{"formula": "monoclinic Mg2HgZn3S6", "sg": "Cm", "case": "antimony incorporated on the zinc sublattice (Sb_{Zn}) (site 3 of 3), sublattice concentration 1/9", "xc": "B1WC", "remark": "doubtful", "theoretical maximum bandgap in the neighbourhood of the Fermi energy [eV]": 0.958}
{"formula": "Te4O9", "sg": "R-3", "case": "As substituting for Te (6-fold site), 1 in 8", "xc": "DFT-LDA", "remark": "doubtful", "total magnetic moment per cell [Bohr magnetons]": 0.329, "maximum local spin moment [Bohr magnetons]": 0.015}
{"formula": "tetragonal Ca5Mg4Y", "sg": "P4/mmm", "case": "(110) surface plane, 10.9 Å thick film", "xc": "DFT (PBEsol)", "remark": "doubtful", "average DOS within approximately ±0.2 eV of the Fermi level [states/eV per atom]": 1.125}
{"formula": "cubic V4GaS8", "case": "(001) surface plane, 4.8 Å thick film", "xc": "PET-OMat-S (machine-learned potential)", "surface energy σ [J/m2]": 0.3}